Calculated properties

Q: What does GFN1-xTB (tight binding) give for Al2PAs (R3m) (-1.2% biaxial strain in the (0001) plane)?
A: The average volume per atom is 21.1 Å^3/atom.